{"formula": "monoclinic Ti2VCN2", "sg": "C2/m, #12", "case": "C2/m order", "xc": "DFT-PBE", "ΔHf [eV atom⁻¹]": -1.3}
{"formula": "monoclinic HgAlW2O8", "sg": "C2/c, #15", "xc": "DFT-PBEsol", "ΔHf [eV atom⁻¹]": -2.0}